First-principles data

When BaPb2Te3 (P-3m1) ((0001) biaxial strain, ε = +0.5%) is calculated with HSE, the calculated smallest valence-to-conduction band gap at the same k-point is 1.782 eV and the median optical transition energy is 3.553 eV.
We ran r²SCAN on LiAgB2S4 (I-4) (+2.25% shear strain between [110] and [001]) and found that its calculated smallest valence-to-conduction band gap at the same k-point is 2.819 eV.